First-principles data

formula & space group & system & theory & remark & result \\
\hline
W native oxide, modeled as a-WO$_{3}$ with 4.1 OH/nm² & - & tetraisopropoxohafnium adsorbed, 1.46 nm² cell, gas at 10 Pa & transition-state theory on rev-vdW-DF2//r2SCAN+rVV10 & not checked against measurements; one patch of a glass that a learned potential made & log10 θ$_{mol}$,eq (fractional, non-reactive) at 250 °C -1.4 \\
methylated a-SiO$_{2}$ (SiOCH model) with 2.8 Si-CH$_{3}$ and 1.4 OH per nm² & - & reaction O-H* + SiMe2(NMe2)2 → O-SiMe2(NMe2)* + HNMe2 (SiMe2(NMe2)2 = bis(dimethylamino)dimethylsilane), 1.45 nm² cell & rev-vdW-DF2//r2SCAN+rVV10 & not checked against measurements; one patch of a glass that a learned potential made; the slab may have a lower form & energy change of reaction from isolated reactants to adsorbed products -1.40 eV; ΔE$_{rxn}$ (separated reactants → separated products) -1.01 eV; desorption energy of the gaseous by-product 0.39 eV \\
polar orthorhombic (Pca21) ZrO2 with Sr on 3.12% of the cation sites and compensating vacancies on 1.56% of the O sites & - & (001) film at -1% biaxial strain, one quasi-random Zr31SrO63 cell, uniform polarization reversal with oxygen crossing the cation planes, through Pbcm & r2SCAN+rVV10 & - & volume per cation at the transition state 33.12 Å^3; theoretical E$_{g}$ (at the transition state) 3.8 eV \\
amorphous Al2O3 with 7.2 OH per nm² & - & bis(ethylbenzene)molybdenum adsorbed on a full inhibitor layer of acetic acid (bound by AcOH + OH* → C2H3O2* + H2O; 5.4 per nm²), less one molecule per cell,, 1.11 nm² cell, gas at 10 Pa & transition-state theory on r2SCAN+rVV10 & not checked against measurements; one patch of a glass that a learned potential made; the reference layer relaxed to a lower form; the slab has a lower form; with estimated vibrations & log10 θ$_{mol}$,eq (fractional, non-reactive) at 250 °C -9.1 \\
bare Mo(110) & - & TaCl5 adsorbed on a full inhibitor layer of (dimethylamino)trimethylsilane (bound by SiMe3(NMe2) → SiC5H14N* + ½ H2; 2.0 per nm²), 1.54 nm² cell, gas at 10 Pa & transition-state theory on rev-vdW-DF2//r2SCAN+rVV10 & not checked against measurements; with estimated vibrations & log10 θ$_{mol}$,eq (fractional, non-reactive) at 400 °C -8.7 \\
MoPt2-type VNi$_{2}$ & - & r2SCAN structure, axes a < b < c & HSE & - & ballistic conductance per unit area across the (001) plane 0.686 ×10¹⁵ S/m²; ballistic conductance per unit area across the (100) plane 1.48 ×10¹⁵ S/m²; ballistic conductance per unit area across the (010) plane 1.14 ×10¹⁵ S/m²; ballistic conductance per unit area across the (110) plane 1.38 ×10¹⁵ S/m²; ballistic conductance per unit area across the (101) plane 1.43 ×10¹⁵ S/m²; ballistic conductance per unit area across the (011) plane 1.07 ×10¹⁵ S/m² \\
diamond cubic Si & Fd$\bar{3}$m & Mg on a lattice site, charge +1, spin 3/2, about Td symmetry, nucleus: Si with 4 Si at 2.35 to 2.36 Å, 7.73 Å from the atom with the most spin, mean of 12 alike & HSE & - & Voronoi spin population of the atom 0.016 electrons; s-projected spin magnetization within the atom's PAW sphere 0.001 electrons; PAW-sphere p spin population of the atom 0.007 electrons; d-projected spin magnetization within the atom's PAW sphere 0.001 electrons \\
2H-MoS$_{2}$:V (P63/mmc, [V] = 7.7×10²⁰ cm⁻³, 4.17% of Mo sites) & - & bulk layered crystal, periodic array of neutral dopants, at the undoped r2SCAN+rVV10 lattice, no spin-orbit coupling & TASK on r2SCAN+rVV10 geometries & the same calculation in HSE06 missed its lab check & Drude optical mass parallel to c for the rigid valence bands of the undoped host with the same number of holes 1.02 m_0; rigid-band in-plane (⊥ c) optical effective mass of the undoped host at the same hole density 0.748 m_0 \\
β-Si$_{3}$N$_{4}$ & - & C interstitial, net spin 1 μB at charge -1 and 0 μB at charge -2, in a metastable form at charge -1 & DD-r2SCAN & such values missed their lab check & 0 K emission peak width (FWHM) for capture of a CBM electron by the -1 charge state 0.44 eV; emission FWHM at 0 K for hole capture in charge state -2 0.64 eV \\
amorphous multicomponent oxide with In, Ga and Zn cations in a mole ratio of 1:3:2 & - & O atom (bonded to 1 In, 1 Ga and 1 Zn at 1.87 to 2.07 Å), defect-free, quenched sample 2 & r²SCAN & such values missed their lab check; a learned potential made the glass & ¹⁷O QCC (C_Q) 2.80 MHz; quadrupole asymmetry parameter η 0.46 \\
clean Si-Co-Si trilayer-terminated CoSi$_{2}$(111) & - & Si atom (bonded to 3 H and N) of intact adsorbed SiH3(NEt2), coverage 0.91 per nm² & PBEsol ΔSCF on r2SCAN+rVV10 geometries & its lab check passed, but had no case like this; at best metastable, as a reacted form is lower & Si 2p3/2 binding energy (referenced to the Fermi level, calibrated to one measured line) 101.10 eV; ΔBE(Si 2p3/2) vs. the substrate peak 1.53 eV \\
substitutional S on the Si site at the NiSi$_{2}$(111)/3C-SiC(111) coincidence interface (both sides Si-terminated) & - & one solute atom per 1.13 nm², matched at 9:13 surface cells, rotated by 13.9°, SiC strained by 2.9% and 2.9% & r²SCAN & this method missed its lab check; an idealized interface, with no sites tried inside the SiC; the conductor would break within itself first & ΔW$_{sep}$ per solute atom (Rice-Wang), solute on the NiSi$_{2}$ fracture surface, negative for embrittlement -0.28 eV; change in interfacial work of separation ΔW$_{sep}$ per area, solute on the NiSi$_{2}$ side after fracture -0.04 J m⁻² \\
ionizing collision of an electron with a free CHBrI$_{2}$ molecule producing CBrI$_{2}$ + H⁺ + 2e & - & - & B2GP-PLYP-D3(BJ)//ωB97X-D3(BJ) & this method's mean absolute error is over its lab check's limit & thermodynamic threshold energy at 0 K 17.40 eV \\
H-covered Si(001)-2×1, with its top three layers of Ge & - & reaction H* + H* → H2(g) (recombinative desorption; both atoms leave one Ge atom) with both atoms from the first of two neighbouring top atoms that aren't dimerised (GeH-H and GeH-H), 2.36 nm² cell & HSE06-D3(BJ)//r2SCAN+rVV10 & not checked against measurements; includes a rearrangement after desorption & desorption energy of the gaseous product -0.15 eV \\
TaB & Cmcm & - & HSE & not checked against measurements & combined area of the spin-up and spin-down Fermi surfaces 20.8 Å⁻²; ⟨v$_{F}$⟩ 8.72 ×10⁵ m/s; density of states at the Fermi level 0.177 states/(eV atom) \\
the reaction SiH2N(CH3)2* → SiHN(CH3)2* + H* on Si-terminated TaSi2(10-12) & - & - & harmonic transition-state theory on r2SCAN+rVV10//rev-vdW-DF2 & the same calculation in rev-vdW-DF2 missed its lab check on barriers & log10 of the forward rate coefficient in s⁻¹ at 200 °C 8.9; log10 of the forward rate coefficient in s⁻¹ at 300 °C 9.6; log10 of the forward rate coefficient in s⁻¹ at 400 °C 10.2; log10 of the reverse rate constant in s⁻¹ at 300 °C, per site at unit coverages 8.8 \\
Li$_{2}$AuGa & F$\bar{4}$3m & - & r²SCAN & not checked against measurements & percentage Ga p character of the projected density of states at the Fermi level 64 % \\
gas-phase reaction SbCl3(thf) → SbCl3 + THF & - & thf: tetrahydrofuran & PBE0-D3(BJ) & a ligand is only loosely held & Sb-O bond distance to the departing ligand in the reactant complex 2.714 Å; total Wiberg-Mayer bond order to the dissociating ligand 0.11; Bader charge of the leaving ligand in the reactant 0.02 e; electronic dissociation energy to unrelaxed fragments 51 kJ mol⁻¹ \\
YAl3N4 & Cm & Ga on Y's site, an ordered alloy & HSE & - & lowest stable charge state q 0.00 e \\
wurtzite GaN & P6$_{3}$mc & defect pair of As incorporated on the N sublattice and a vacancy on the Ga sublattice, net spin 0 μB at charge -1 and 1 μB at charge -2 & HSE & the same atoms are lower as another defect; one charge is never the lowest (negative U); such barriers missed their lab check, and real ones can be far lower & classical electron trapping barrier from configuration-coordinate potential energy curves, defect charge -1 before capture 0.00 eV; Marcus barrier height for electron trapping at the defect with charge -1 0.00 eV; ΔE$_{b}$ for h⁺ capture (Marcus), initial charge state -2 1.45 eV \\
amorphous gallium-zinc oxide (1:5 Ga:Zn) & - & O atom (bonded to 1 Ga and 2 Zn; 3.72 Å from the defect) at interstitial H (charge -1; as H on metal; nearest metals Zn at 1.6 Å, Zn at 1.7 Å, Zn at 3.2 Å, Zn at 3.2 Å and Zn at 3.2 Å) & r²SCAN & such values missed their lab check; a learned potential made the glass; usually not the lowest form at this charge; the sign means little, as η is near 1 & ¹⁷O QCC (C_Q) -4.74 MHz; quadrupole asymmetry parameter η 0.92 \\
gadolinium-doped Hf$_{0.5}$Zr$_{0.5}$O$_{2}$ in the polar Pca2_1 phase, Gd on 12.5% of cation sites with compensating V_O on 3.12% of O sites & - & (111) film at 0% biaxial strain, one quasi-random Hf14Zr14Gd4O62 cell & LDA & not checked against measurements; 4f levels left out & theoretical E$_{g}$ (counting any defect levels) 3.7 eV \\
surface reaction HCO(a) → CO(a) + H(a) on the N termination of ε-TaN(10$\bar{1}$1) & - & - & optB88-vdW//rev-vdW-DF2 & the same calculation in rev-vdW-DF2 missed its lab check; the saddle has no imaginary mode on a rigid slab; the barrier may be too low, as DFT didn't follow the whole path & forward barrier E$_{a}$,fwd, referenced to the adsorbed reactant 1.43 eV \\
3-layer MoS$_{2}$ with AbA CaC AbA stacking & - & sites lettered from the bottom, anions in capitals, doped by two symmetric gates, carriers at 300 K, atoms held fixed & rev-vdW-DF2 with spin-orbit coupling & not checked against measurements & layer-resolved hole fraction (layer 1 from the bottom, n$_{h}$ = 0.3×10¹³ cm⁻²) 0.22; layer-resolved hole fraction (layer 2 from the bottom, n$_{h}$ = 0.3×10¹³ cm⁻²) 0.55; layer-resolved hole fraction (layer 3 from the bottom, n$_{h}$ = 0.3×10¹³ cm⁻²) 0.22; carrier density in layer 1 from the bottom normalized to the total of 0.3×10¹³ electrons/cm² 0.22; carrier density in layer 2 from the bottom normalized to the total of 0.3×10¹³ electrons/cm² 0.56; carrier density in layer 3 from the bottom normalized to the total of 0.3×10¹³ electrons/cm² 0.22 \\